Simulation summary

tetragonal O27Pt8Y8 (P-4m2) was studied in r2SCAN meta-GGA, where its E_form equals -2.13 eV atom⁻¹.